With r²SCAN on HSE06 geometries, we obtain for ruthenium replacing aluminum in α-alumina (charge 0, spin 1/2, about C3 symmetry, nucleus: Al with 6 O at 1.85 to 1.97 Å, 2.81 Å from the atom with the most spin, mean of 3 alike) (remark: the isotropic part lacks core polarization) an isotropic component of the aluminum-27 hyperfine interaction of 5.41 MHz and an axial part b of the aluminum-27 hyperfine interaction (A∥ = A_iso + 2b) of 0.79 MHz. With r²SCAN+rVV10, we obtain for the band of the rock of CH3 bonded to Si (the 3rd highest in wavenumber of 3 such; one mode per cell) at the reacting site after the step O-H* + SiMe3(NMe2) → O-SiMe3* + HNMe2 on hydroxylated bixbyite Y2O3(111), with 3.1 bridging OH per nm² (1.9 nm² cell) (remark: such values missed their lab check in r2SCAN+rVV10; the product may have lower forms) an ω_harm of 662 cm^-1 and a harmonic wavenumber with deuterium substituted for hydrogen of 497 cm^-1. With LAK on r²SCAN geometries, we obtain for an O atom (bonded to 1 In, 2 Ga and 1 Zn at 1.85 to 2.22 Å) in amorphous 1:4:1 indium-gallium-zinc oxide (defect-free, melt-quenched sample 5) (remark: such values missed their lab check; a learned potential made the glass) a ¹⁷O C_Q of 3.10 MHz. With r²SCAN+rVV10//rev-vdW-DF2, we obtain for SiH2I adsorbed on the mixed nickel/silicon-terminated (111) face of NiSi already covered with 5.2 iodine atoms per square nanometer (supercell area of 1.16 nm²) (remark: the same calculation in rev-vdW-DF2 missed its lab check on clean surfaces; an adsorbed state may be short-lived) a ΔE_form with SiH4, HI and H2 gases as the energy reference of -0.89 eV and a change in E_ads with respect to the pristine surface (positive = less strongly bound) of 1.07 eV. Calculations on an O vacancy in amorphous Ga-Zn oxide (Ga:Zn = 1:5) (150-atom sample no. 7) with HSE06 + transition-state theory with r²SCAN prefactors (remark: a learned potential made the glass; not checked against measurements; corrected for the glass's own relaxation) yield a log₁₀ Dq (cm² s⁻¹), q = +2, at 100 °C of -22.5, a log₁₀ Dq (cm² s⁻¹), q = +2, at 200 °C of -18.1, a log₁₀ Dq (cm² s⁻¹), q = +2, at 300 °C of -15.2 and a log₁₀ Dq (cm² s⁻¹), q = +2, at 400 °C of -13.1. Calculations on a surface Ir atom (bonded to 9 Ir, and to O of the adsorbate; 1.2 Å below the adsorbate-free surface's top heavy atom; one of 3 alike) beside intact adsorbed Ti(OMe)4 on Ir(111)-(2×2) with 0.25 ML of O in fcc sites (adsorbed at a surface density of 0.98 × 10¹⁴ per cm²) with r²SCAN ΔSCF on r²SCAN+rVV10 geometries (remark: its lab check passed, but had no case like this; a bond of the surface opens) yield an Ir 4f7/2 BE (vs. EF, one-point calibration to experiment) of 60.77 eV, an Ir 4f7/2 binding energy shift relative to the substrate peak of -0.04 eV, an Ir 4f7/2 XPS shift due to initial-state effects, measured from the substrate's own peak of -0.07 eV and a final-state component of the Ir 4f7/2 CLS (referenced to the substrate line) of 0.03 eV. With PBEsol on HSE06 geometries, we obtain for Ni on Hf's site in HfSiO4 in I41/amd (charge -2, spin 1, about C2v symmetry) a sum of Hf atomic spin populations of 0.01 electrons, a sum of Ni atomic spin populations of 1.66 electrons, a sum of O atomic spin populations of 0.33 electrons and a sum of Si atomic spin populations of 0.01 electrons. Calculations on a complex of a silicon vacancy defect and sulfur replacing oxygen in low quartz (silica) (ground-state configuration in each charge state) with DD-r²SCAN (remark: depends on the cell's size; not checked against measurements) yield a defect relaxation volume in charge state -2 at EF = E_VBM of -0.1 Å3, a relaxation volume ΔV_rel of the -2 charge state, Fermi energy at the conduction band edge of -41.4 Å3, a sensitivity of the defect formation energy to biaxial tensile strain in the (001) plane, charge state -2, electron chemical potential at the VBM of -43 meV/%, a strain derivative of the defect formation energy for uniaxial stress along [100] (tensile strain positive), charge state -2, EF at the VBM, minimum over defect orientations of -49 meV/% and a max. dE_f/dε over orientations (uniaxial stress ∥ [100], tensile ε > 0, q = -2, EF = E_VBM) of 0 meV/%. With ωB97M-V/SMD//B3LYP-D4, we obtain for the aqueous cleavage of the Si-O bond of SiF-O at a corner of the cage Si4O6, whose other corners bear H (a cluster model of SiO2) by F⁻ (3 extra explicit H2O, [etchant] = 1 M, associative pathway) (remark: this method missed its lab check) a Δ‡G at 25 °C (greatest increase from the reactants or any preceding local minimum) of 36.1 kJ mol⁻¹, a common logarithm of the transition-state theory (TST) rate per bond per second in 1 molar etchant at 25 °C of 6.5 and a dilute-limit log k at 25 °C (k = second-order Eyring rate constant per bond in M⁻¹ s⁻¹) of 6.5. Calculations on an O atom (bonded to 1 In, 1 Ga and 2 Zn; 2.82 Å from the defect) at an O vacancy holding two H (charge +2; as one H on metal and a hydroxyl; the missing O was bonded to 2 In and 2 Zn; nearest metals Zn at 1.9 Å, In at 2.2 Å, In at 2.5 Å, Zn at 2.6 Å and Ga at 3.3 Å) in amorphous 1:1:2 indium-gallium-zinc oxide with r2SCAN (remark: such values missed their lab check; a learned potential made the glass; the sign means little, as η is near 1) yield a ¹⁷O C_Q of -1.61 MHz and an EFG asymmetry parameter η of 0.99. With r2SCAN, we obtain for an In atom (bonded to 5 O; 3.28 Å from the defect) at interstitial H (charge +1; as a hydroxyl; nearest metals In at 2.6 Å, Zn at 2.7 Å, In at 2.7 Å, Ga at 2.7 Å and In at 3.0 Å) in amorphous 2:1:2 indium-gallium-zinc oxide (remark: such values missed their lab check, which had only other elements; a learned potential made the glass) a ¹¹⁵In quadrupolar coupling constant C_Q of -165 MHz and an EFG asymmetry parameter η of 0.49. Calculations on one impact of a neutral 5 eV H atom on adsorbate-free TiN(100) (incident along the normal, aimed at a point 0.1 Å from the highest Ti atom, on a line that passes 0.10 Å from Ti 0.2 Å below the top and 0.10 Å from N 2.2 Å below the top, slab at 0 K, at the moment of the greatest force on the projectile) with RPBE on r²SCAN geometries (remark: not checked against measurements; one trajectory, not a mean; leaves out the loss to the electrons, which may be larger) yield a potential energy U, with U = 0 for the slab at rest and the projectile infinitely far away of 5.17 eV. Calculations on a bilayer of GaSe-type Ga2SSe (Se-Ga-Ga-S from the bottom) on GaS in AbbA BccB stacking (stacking notation starts at the bottom, capitals mark anions, common in-plane lattice imposed on the layers) with LDA (remark: not checked against measurements) yield a van der Waals gap (distance between facing atomic planes) of 3.104 Å, a potential step ΔV (upper minus lower vacuum) of -219.3 mV, an interlayer shear mode of rigid layers of 14.8 cm^-1 and a wavenumber of the rigid-layer breathing mode of 27.9 cm^-1. Calculations on the elementary step *CH3OH → *CH3O + *H on the Si/Ti-terminated (131) facet of TiSi2 (C54 structure, a < b < c) with RPBE//rev-vdW-DF2 (remark: not checked against measurements) yield an energy of reaction with all species adsorbed separately of -0.70 eV. With r²SCAN ΔSCF on HSE06 geometries, we obtain for a Si atom (bonded to 3 O at 1.62 to 1.64 Å and 1 Si at 2.45 Å; 1.3 Å from the defect's centre; 6.1 Å into the amorphous SiO2 from the other interface) at an O vacancy (charge 0; 5.6 Å into the amorphous SiO2 from the interface) in a stack of SiO2 film on the Si(111) substrate (remark: atoms' shifts narrowly missed their lab check; one small model of the interface; the frozen core made Si's shifts 12% too large in test molecules) a defect-induced shift in the Si 2p binding energy of the same atom of -0.78 eV. With r²SCAN+rVV10, we obtain for rs-AlN doped with 4.17 cation% Si and 4.17 anion% C (zero external stress, random alloy modelled by one Al46Si2C2N46 SQS) an effective CN of N of 6.0 and a mean bond length around N of 2.018 Å. Calculations on anatase TiO2 co-doped with 1 Sc and 1 V on Ti sites per 16 formula units (lowest-energy configuration found, zero stress) with HSE06 on r²SCAN+rVV10 geometries (remark: the same calculation in r2SCAN+rVV10 missed its lab check; these methods wrongly put other TiO2 phases below rutile) yield a total energy referenced to the rutile polymorph of -79.8 meV per formula unit. Calculations on the aqueous reaction H3PO4 + In(OH)2(NHInF(OH)(H2O))(H2O) → P(O)(OH)2(OInF(OH)(H2O)) + In(OH)2(NH2)(H2O) (undissociated molecules at 1 mol/L in pure water, no explicit solvent) with ωB97M-V/C-PCM//B3LYP-D4 (remark: checked against only a few measurements) yield a change in Gibbs energy on reaction at 25 °C of -34.4 kJ mol⁻¹. Calculations on B3-type AlN with cation-site occupancies of 16.7% B and 16.7% Gd (zero external stress, random alloy modelled by one Al32B8Gd8N48 SQS) with HSE06 on r²SCAN+rVV10 geometries (remark: not checked against measurements; 4f levels left out) yield a valence-band maximum relative to that of the wurtzite phase, aligned at the anions of 0.13 eV and a CBM offset from the wurtzite phase with alignment at the anions of -0.33 eV. With r2SCAN, we obtain for CdS in F-43m (in tension along [100], other stresses relaxed) (remark: past the first instability in r2SCAN) a length of the most stretched Cd–S bond at 55% tensile strain of 2.890 Å and a length of the most stretched Cd–S bond at 57.5% tensile strain of 2.890 Å. Calculations on Al(CH3)3* + CuI* -> Al(CH3)3I* + Cu* on Al/Cu-terminated η2 CuAl (001) (lattice parameters b < c < a) with rev-vdW-DF2 (remark: further bonds break past the saddle) yield a TS Cu···I distance (bond cleavage) of 4.05 Å, a d(Al–I) at the transition state for the incipient bond of 3.05 Å, an absolute value of the transition-state imaginary frequency, frozen slab of 58 cm^-1, a net Bader charge on the adsorbate in the activated complex of -1.70 e and a zero-point energy contribution to the forward activation barrier of 0.02 eV. Calculations on a cobalt interstitial in orthorhombic ordered Mg0.5Zn0.5O in Pmc2_1 (ordered phase of the alloy) with r2SCAN (remark: this charge state isn't settled) yield a distance between Co and its nearest neighbor O in the +3 charge state of 1.95 Å. With G0W0@ωB97X-D3(BJ)//ωB97X-D3(BJ), we obtain for gaseous SiHClI (name: chloroiodosilyl radical) (remark: not checked against measurements) an ionization energy of occupied level 13, counted from the highest, degenerate levels grouped of 21.8 eV and an ionization energy of occupied level 14, counted from the highest, degenerate levels grouped of 25.7 eV. With transition-state theory on RPBE with r²SCAN+rVV10's prefactor, we obtain for a single Co adatom on a single pseudomorphic layer of Zn on Cu(100) (remark: not checked against measurements; a lower site may have been missed; the adatom is metastable, as it's lower once it enters or rearranges the surface; the adatom is partly embedded, or the surface buckles under it; the added element's arrangement is assumed; the prefactor is assumed, and may be tenfold off) a rate per path of the adatom exchange mechanism with a surface-layer atom at 25 °C of 710000 s⁻¹, a rate per path of the adatom exchange mechanism with a surface-layer atom at 100 °C of 1.6e+07 s⁻¹, a rate per path of the adatom exchange mechanism with a surface-layer atom at 250 °C of 5.3e+08 s⁻¹ and a rate per path of the adatom exchange mechanism with a surface-layer atom at 400 °C of 3.8e+09 s⁻¹.